{"compound": "RbPtO6I", "space_group": "P312", "method": "DFT (PBEsol)", "G_VRH [GPa]": 25.42, "Hill Young's modulus E_H [GPa]": 66.36, "elastic stiffness constant C11 [GPa]": 160.3, "elastic stiffness constant C12 [GPa]": 82.84, "elastic stiffness constant C13 [GPa]": 20.76}
{"compound": "TiTa15", "space_group": "Pm-3m", "method": "PET-OMat-S (machine-learned potential)", "G_VRH [GPa]": 32.35, "Hill Young's modulus E_H [GPa]": 91.61, "elastic stiffness constant C11 [GPa]": 216.9, "elastic stiffness constant C12 [GPa]": 164.1, "elastic stiffness constant C44 [GPa]": 37.08, "Hill-averaged Poisson ratio": 0.416}
{"compound": "ZrFe2Sn", "space_group": "Fm-3m", "method": "PET-OMat-S (machine-learned potential)", "G_VRH [GPa]": 96.79, "Hill Young's modulus E_H [GPa]": 238.8, "elastic stiffness constant C11 [GPa]": 283.4, "elastic stiffness constant C12 [GPa]": 82.51, "elastic stiffness constant C44 [GPa]": 94.43, "Hill-averaged Poisson ratio": 0.234}
{"compound": "Ta4V5", "space_group": "P-3m1", "system": "in the unit cell of Ta4Nb5", "method": "r2SCAN meta-GGA", "remark": "doubtful", "G_VRH [GPa]": 40.47, "Hill Young's modulus E_H [GPa]": 103.8, "elastic stiffness constant C11 [GPa]": 134.8, "elastic stiffness constant C12 [GPa]": 53.63, "elastic stiffness constant C13 [GPa]": 48.60, "elastic stiffness constant C33 [GPa]": 142.6}
{"compound": "AgSc2CSn", "space_group": "P4/mmm", "method": "MACE-MPA-0 (machine-learned potential)", "G_VRH [GPa]": 65.47, "Hill Young's modulus E_H [GPa]": 161.1, "elastic stiffness constant C11 [GPa]": 194.9, "elastic stiffness constant C12 [GPa]": 60.06, "elastic stiffness constant C13 [GPa]": 50.47, "elastic stiffness constant C33 [GPa]": 185.0}
{"compound": "Ga4Al2PSb5", "space_group": "P3m1", "method": "vdW-DF2", "G_VRH [GPa]": 25.31, "Hill Young's modulus E_H [GPa]": 62.31, "elastic stiffness constant C11 [GPa]": 74.83, "elastic stiffness constant C12 [GPa]": 24.79, "elastic stiffness constant C13 [GPa]": 14.34, "elastic stiffness constant C33 [GPa]": 90.91}
{"compound": "CaMnF6", "space_group": "R-3", "method": "r2SCAN meta-GGA", "G_VRH [GPa]": 18.39, "Hill Young's modulus E_H [GPa]": 42.28, "elastic stiffness constant C11 [GPa]": 40.66, "elastic stiffness constant C12 [GPa]": -4.38, "elastic stiffness constant C13 [GPa]": 17.83, "elastic stiffness constant C33 [GPa]": 54.80}
{"compound": "ScAl3N4", "space_group": "R3m", "method": "DFT (PBEsol)", "G_VRH [GPa]": 59.86, "Hill Young's modulus E_H [GPa]": 161.8, "elastic stiffness constant C11 [GPa]": 324.8, "elastic stiffness constant C12 [GPa]": 120.5, "elastic stiffness constant C13 [GPa]": 89.18}
{"compound": "Ta2W3TiC6", "space_group": "P4mm", "method": "PET-OMat-S (machine-learned potential)", "G_VRH [GPa]": 164.1, "Hill Young's modulus E_H [GPa]": 420.9, "elastic stiffness constant C11 [GPa]": 539.5, "elastic stiffness constant C12 [GPa]": 264.9, "elastic stiffness constant C13 [GPa]": 187.2, "elastic stiffness constant C33 [GPa]": 548.8}
{"compound": "Ca2MgAsN", "space_group": "P4/mmm", "method": "r2SCAN meta-GGA", "G_VRH [GPa]": 62.17, "Hill Young's modulus E_H [GPa]": 145.6, "elastic stiffness constant C11 [GPa]": 159.1, "elastic stiffness constant C12 [GPa]": 18.00, "elastic stiffness constant C13 [GPa]": 35.91, "elastic stiffness constant C33 [GPa]": 167.1}
{"compound": "BeCu2GeS4", "space_group": "I-4", "method": "PET-OMAD-S+D3(BJ) (machine-learned potential)", "G_VRH [GPa]": 40.83, "Hill Young's modulus E_H [GPa]": 107.1, "elastic stiffness constant C11 [GPa]": 130.5, "elastic stiffness constant C12 [GPa]": 80.92, "elastic stiffness constant C13 [GPa]": 77.00, "elastic stiffness constant C33 [GPa]": 124.1}
{"compound": "Fe2MnNi4", "space_group": "Imm2", "method": "PET-OMat-S (machine-learned potential)", "G_VRH [GPa]": 97.39, "Hill Young's modulus E_H [GPa]": 237.1, "Hill-averaged Poisson ratio": 0.217, "longitudinal sound velocity v_l (polycrystalline) [km/s]": 5.591, "isotropic aggregate V_S [km/s]": 3.360, "Debye temperature (elastic) [K]": 496.9}
{"compound": "C21H12OSe2", "space_group": "P2/c", "method": "MACE-MPA-0+D3(BJ) (machine-learned potential)", "remark": "doubtful: it relaxed to a cell whose proportions differ from the given one's by over 8%", "G_VRH [GPa]": 6.43, "Hill Young's modulus E_H [GPa]": 17.36, "Hill-averaged Poisson ratio": 0.350}
{"compound": "CdHg2ZnTe4", "space_group": "I-4", "method": "Stillinger-Weber (force field)", "G_VRH [GPa]": 17.12, "Hill Young's modulus E_H [GPa]": 45.55, "elastic stiffness constant C11 [GPa]": 62.49, "elastic stiffness constant C12 [GPa]": 36.09, "elastic stiffness constant C13 [GPa]": 36.03, "elastic stiffness constant C33 [GPa]": 62.18}
{"compound": "K2MgCl2I2", "space_group": "I4/mmm", "system": "at 1.5 GPa", "method": "MACE-MPA-0 (machine-learned potential)", "G_VRH [GPa]": 11.37, "Hill Young's modulus E_H [GPa]": 29.76, "elastic stiffness constant C11 [GPa]": 47.57, "elastic stiffness constant C12 [GPa]": 19.58, "elastic stiffness constant C13 [GPa]": 15.37, "elastic stiffness constant C33 [GPa]": 39.61}
{"compound": "Zr4RhCo3", "space_group": "P4/mmm", "method": "MACE-MPA-0 (machine-learned potential)", "G_VRH [GPa]": 31.11, "Hill Young's modulus E_H [GPa]": 86.53, "elastic stiffness constant C11 [GPa]": 178.9, "elastic stiffness constant C12 [GPa]": 106.0, "elastic stiffness constant C13 [GPa]": 111.3, "elastic stiffness constant C33 [GPa]": 172.9}
{"compound": "HfGeSi2O8", "space_group": "Pm", "method": "MACE-MPA-0 (machine-learned potential)", "G_VRH [GPa]": 146.6, "Hill Young's modulus E_H [GPa]": 365.1, "Hill-averaged Poisson ratio": 0.245, "longitudinal sound velocity v_l (polycrystalline) [km/s]": 8.280, "isotropic aggregate V_S [km/s]": 4.811, "Debye temperature (elastic) [K]": 750.1}
{"compound": "Mn2TaS4", "space_group": "C2/m", "method": "SevenNet-0 (machine-learned potential)", "G_VRH [GPa]": 36.13, "Hill Young's modulus E_H [GPa]": 95.37, "Hill-averaged Poisson ratio": 0.320, "longitudinal sound velocity v_l (polycrystalline) [km/s]": 4.643, "isotropic aggregate V_S [km/s]": 2.389, "Debye temperature (elastic) [K]": 318.1}
{"compound": "La2FeGe4", "space_group": "Amm2", "method": "PET-OMat-S (machine-learned potential)", "G_VRH [GPa]": 41.14, "Hill Young's modulus E_H [GPa]": 103.0, "Hill-averaged Poisson ratio": 0.252, "longitudinal sound velocity v_l (polycrystalline) [km/s]": 4.295, "isotropic aggregate V_S [km/s]": 2.474, "Debye temperature (elastic) [K]": 291.8}
{"compound": "NaScW2O8", "space_group": "P-3m1", "method": "PET-OMAD-S (machine-learned potential)", "G_VRH [GPa]": 17.44, "Hill Young's modulus E_H [GPa]": 45.86, "elastic stiffness constant C11 [GPa]": 98.52, "elastic stiffness constant C12 [GPa]": 53.57, "elastic stiffness constant C13 [GPa]": 19.46, "elastic stiffness constant C33 [GPa]": 41.61}
{"compound": "Ti4CrMoNi2", "space_group": "P4/mmm", "method": "SevenNet-l3i5 (machine-learned potential)", "G_VRH [GPa]": 41.06, "Hill Young's modulus E_H [GPa]": 113.9, "elastic stiffness constant C11 [GPa]": 226.7, "elastic stiffness constant C12 [GPa]": 155.1, "elastic stiffness constant C13 [GPa]": 134.4, "elastic stiffness constant C33 [GPa]": 217.3}
{"compound": "Zr2Cr2AlC3", "space_group": "P63/mmc", "method": "MACE-MPA-0 (machine-learned potential)", "G_VRH [GPa]": 108.7, "Hill Young's modulus E_H [GPa]": 270.6, "elastic stiffness constant C11 [GPa]": 342.0, "elastic stiffness constant C12 [GPa]": 113.8, "elastic stiffness constant C13 [GPa]": 122.4, "elastic stiffness constant C33 [GPa]": 220.3}
{"compound": "NbZr2C2", "space_group": "Immm", "method": "SevenNet-0 (machine-learned potential)", "G_VRH [GPa]": 65.44, "Hill Young's modulus E_H [GPa]": 176.4, "Hill-averaged Poisson ratio": 0.348, "longitudinal sound velocity v_l (polycrystalline) [km/s]": 6.483, "isotropic aggregate V_S [km/s]": 3.133, "Debye temperature (elastic) [K]": 425.9}
{"compound": "CsK2I3", "space_group": "P-3m1", "method": "PET-MAD-S 1.6+D3(BJ) (machine-learned potential)", "G_VRH [GPa]": 6.37, "Hill Young's modulus E_H [GPa]": 16.24, "elastic stiffness constant C11 [GPa]": 19.35, "elastic stiffness constant C12 [GPa]": 5.53, "elastic stiffness constant C13 [GPa]": 10.17, "elastic stiffness constant C33 [GPa]": 18.41}